Compound	Space group	Functional	Minimum first-shell coordination distance d_min of F [Å]	Distance from F to its farthest first-shell neighbor [Å]
FSeZn	C2	HSE06	1.928	1.942